{"formula": "amorphous Ga2O3 (a-Ga2O3)", "case": "Ga atom (neighbours O at 1.77, 1.84, 1.89 and 1.93 Å; nearest metal Ga at 3.11 Å; 2.41 Å from the defect) at interstitial H (charge +1; as a hydroxyl; nearest metals Ga at 2.4 Å, Ga at 2.5 Å, Ga at 2.7 Å, Ga at 3.0 Å and Ga at 3.5 Å)", "xc": "LAK ΔSCF on r2SCAN geometries", "remark": "not checked against measurements; a learned potential made the glass; includes a lasting rearrangement of the glass; without the cell's charged background, about 0.2 eV higher per unit of positive charge", "core-electron binding energy shift ΔCEBE of Ga 2p from the Ga mean in the defect-free film [eV]": -0.31}
{"formula": "a-InGaZnO (In:Ga:Zn = 1:4:1)", "case": "Ga atom (with a share of the trapped electrons; neighbours O at 1.88, 1.92 and 2.06 Å; nearest metal Ga at 2.47 Å; 1.7 Å from the defect) at an O vacancy holding one H (charge -1; as H on metal; the missing O was bonded to 2 Ga and 1 Zn; nearest metals Ga at 1.3 Å, Ga at 1.7 Å, Zn at 2.1 Å, Ga at 3.0 Å and Ga at 3.5 Å)", "xc": "LAK ΔSCF on r2SCAN geometries", "remark": "not checked against measurements; a learned potential made the glass; metals trap two of the electrons, and in HSE06 such forms are almost never as stable as charge +1; without the cell's charged background, about 0.2 eV higher per unit of positive charge", "core-electron binding energy shift ΔCEBE of Ga 2p from the Ga mean in the defect-free film [eV]": -0.60}
{"formula": "amorphous In-Ga-Zn oxide (In:Ga:Zn = 3:1:1)", "case": "metal with a share of the trapped electrons at interstitial H (charge -1; with two electrons trapped on metals)", "xc": "LAK ΔSCF on r2SCAN geometries", "remark": "not checked against measurements; a learned potential made the glass; without the cell's charged background, about 0.2 eV higher per unit of positive charge; most sites may ionize in a larger cell; most sites include a lasting rearrangement of the glass; most sites are probably less stable than at charge +1", "Ga 2p core-level shift (CLS) averaged over 9 Ga sites and referenced to the mean Ga binding energy in the defect-free film [eV]": -0.67, "ΔEB(Ga 2p) relative to the Ga average in the defect-free film (minimum of 9 Ga sites) [eV]": -0.94, "maximum ΔEB(Ga 2p) over 9 Ga-occupied sites, referenced to the mean for Ga in the defect-free film [eV]": -0.28}
{"formula": "amorphous InGaZnO4 (a-InGaZnO4)", "case": "Ga atom (with a share of the trapped electrons; neighbours O at 1.85, 1.88 and 1.95 Å; nearest metal Zn at 2.50 Å; 1.69 Å from the defect) at an O vacancy with one H 2.2 Å away (charge -1; as H on metal; the missing O was bonded to 1 Ga and 2 Zn; the metals nearest to the vacant site are Zn at 1.6 Å, Ga at 1.7 Å, Zn at 1.7 Å, Zn at 2.7 Å and Zn at 3.3 Å)", "xc": "HSE06 ΔSCF on r2SCAN geometries", "remark": "not checked against measurements; a learned potential made the glass; it may ionize in a larger cell; metals trap two of the electrons, and in HSE06 such forms are almost never as stable as charge +1; without the cell's charged background, about 0.2 eV higher per unit of positive charge", "core-electron binding energy shift ΔCEBE of Ga 2p from the Ga mean in the defect-free film [eV]": -0.85}